Computed values

At the rev-vdW-DF2 level, the band of the bend of SiH bonded to three Si (4 modes per cell) at the reacting site before the step Cl* + H* → HCl(g) (at two bonded surface atoms (Ge-Cl and Ge-H)) on otherwise H-passivated (110) surface of Si (supercell cross-section 1.3 nm²) (remark: not checked against measurements) shows an infrared intensity (per cell, field normal to the surface) of 1.7 km/mol.
According to GGA-PBEsol, the band of the Si-O stretch of OH bonded to Si (mixed with the motion of the slab's own bonds; bend of OH bonded to Si; one mode per cell) at the reacting site after the step O-H* + Si2Cl6 → O-Si(SiCl3)Cl2* + HCl (SiCl3 = trichlorosilyl) on amorphous SiO2 with a surface OH density of 4.1 nm⁻² (supercell cross-section 1.5 nm²) (remark: not checked against measurements; one small patch, and a learned potential made the glass; the product may have lower forms; less sure, as it couples to atoms that were held; rough, from few k-points) has an infrared intensity (per cell, summed over both in-plane directions) of 57 km/mol.
At the rev-vdW-DF2 level, the band of the rock of NH2 bonded to Si (mixed with the bend of NH bonded to two Si; 7 modes per cell) at the reacting site before the step N-MoF5* + NH3 → N-MoF4(NH2)* + HF (earlier: MoF6 binds at N-H and loses F as HF; one surface proton had also moved) on β-phase Si3N4 (0001) surface with areal densities of 6.0 NH2/nm² and 6.0 NH/nm² (supercell cross-section 1.5 nm²) (remark: not checked against measurements; less sure, as it couples to atoms that were held) shows an infrared intensity (per cell, field normal to the surface) of 19 km/mol.